Simulation summary

Q: What does RPBE//r2SCAN+rVV10 give for the etch step (*Ge)(*GeH)2Ge(CH3) + HF(g) → (*Ge)(*GeH)GeF(CH3) + *GeH2 (HF breaking the Ge-Ge chain bond) on Ge(110) with a monolayer of H (one on each outermost Ge atom) (1.36 nm² slab model) (remark: r2SCAN+rVV10 missed its lab check on barriers)?
A: The ΔE‡ relative to the adsorbed reactants is 2.35 eV, the barrier height relative to the separated reactants is 2.31 eV and the backward barrier is 1.05 eV.

Q: What does r2SCAN+rVV10 give for the reaction O-Mg(C5H5)* + H2O2 → O-Mg(OOH)* + CpH (co-reactant's ligand exchange; following O-H* + MgCp2 → O-Mg(C5H5)* + CpH; the grafted Mg is bonded to one O and one OH of the surface) on α-cristobalite SiO2(101) with 4.9 single silanols per nm² (1.63 nm² cell) (remark: this method missed its lab check on barriers; a lower path may exist)?
A: The barrier height ΔE‡ referenced to the adsorbed reactant state is 0.44 eV, the ETS relative to the separated reactants is -0.53 eV, the Ea,rev (from adsorbed products) is 0.45 eV and the overall kinetic barrier (largest E_later − E_earlier over all pairs of states, counting desorption) is 0.74 eV.

Task: estimate the rev-vdW-DF2//r2SCAN+rVV10 result for the etch step (*N)2(*NH)SiF + FNO(g) → (*N)2SiF2 + *NH(NO) (FNO breaking the Si-N back bond (to *NH)) on F/NH-terminated β-Si₃N₄(0001) (6.0 F/nm², 6.0 NH/nm²) (1.50 nm² slab model) (remark: r2SCAN+rVV10 missed its lab check on barriers; a lower path may exist).
Answer: ΔE‡ relative to the adsorbed reactants 1.26 eV, barrier height relative to the separated reactants 0.96 eV, reverse barrier from an intermediate 0.19 eV and overall barrier height (largest energy of any state relative to any preceding state) 1.26 eV

Q: What does RPBE//r2SCAN+rVV10 give for the reaction O-AlEt2* + H2O2 → O-AlEt(OEt)* + H2O (oxidant's insertion; following O-H* + AlEt3 → O-AlEt2* + C2H6; the grafted Al is bonded to one O and one OH of the surface) on hydroxylated α-Al2O3(0001), with 15.3 bridging OH per nm² (1.37 nm² cell) (remark: not checked against measurements)?
A: The forward reaction barrier from the adsorbed state is 0.62 eV, the transition state energy with respect to the isolated reactants is 0.33 eV, the activation energy of the reverse reaction starting from the adsorbed products is 4.49 eV and the overall kinetic barrier for reaction and desorption (largest cumulative climb between any state and a later one) is 0.62 eV.

Q: What does r2SCAN+rVV10 give for the etch step (*Si)(*SiH)2Si• + CH3Cl(g) → (*Si)(*SiH)2SiCl + CH3(g) (the dangling bond taking Cl from CH3Cl) on Si(110) with a monolayer of H (one on each outermost Si atom) (1.25 nm² slab model) (remark: this method missed its lab check on barriers; semilocal DFT tends to lower or remove radicals' barriers)?
A: The ΔE‡ relative to the adsorbed reactants is 0.24 eV, the barrier height relative to the separated reactants is 0.05 eV, the reverse barrier height measured from the adsorbed product state is 0.73 eV and the overall barrier height (greatest energy of any state above any preceding one, desorption steps included) is 0.24 eV.

Task: estimate the HSE06-D3(BJ)//r2SCAN+rVV10 result for the reaction O-H* + PCl3 → O-PCl2* + HCl (first ligand exchange) on hydroxylated monoclinic-phase HfO₂(1̄11) at 2.3 terminal plus 2.3 bridging OH per nm² (lateral cell size 1.31 nm²) (remark: r2SCAN+rVV10 missed its lab check on barriers; the barrier may be largely the molecule's release from another site; the saddle covers only part of the step).
Answer: barrier height ΔE‡ referenced to the adsorbed reactant state 0.61 eV, ETS relative to the separated reactants -0.39 eV and overall kinetic barrier (largest E_later − E_earlier over all pairs of states, counting desorption) 1.11 eV

Q: What does RPBE//r2SCAN+rVV10 give for the reaction O-Sn(OMe)3* + H2O → O-Sn(OH)(OMe)2* + MeOH (co-reactant's ligand exchange; following O-H* + Sn(OMe)4 → O-Sn(OMe)3* + MeOH; the grafted Sn is bonded to one O and one OH of the surface) on wurtzite ZnO(0001) with a bridging hydroxyl coverage of 5.6 OH/nm² (lateral cell area of 1.08 nm²) (remark: r2SCAN+rVV10 missed its lab check on barriers; a higher saddle may lie on the way; the barrier may be largely the molecule's release from another site; the polar slab has an unscreened field)?
A: The forward reaction barrier from the adsorbed state is 0.54 eV, the transition state energy with respect to the isolated reactants is 0.05 eV, the activation energy of the reverse reaction starting from the adsorbed products is 0.19 eV and the overall kinetic barrier for reaction and desorption (largest cumulative climb between any state and a later one) is 0.54 eV.